First-principles data

[DFT (r2SCAN)] LaBe2P2 (space group I4/mmm): average volume per atom = 16.1 Å³/atom
[DFT (r2SCAN)] InMo3Se3 (space group P63/m): average volume per atom = 22.8 Å³/atom
[HSEsol] orthorhombic Cl2Cs2GeI2 (space group Fmm2): average volume per atom = 39.3 Å³/atom
[DFT (PBE)] orthorhombic Zr-Al compound Zr2Al (space group Fddd): average volume per atom = 20.6 Å³/atom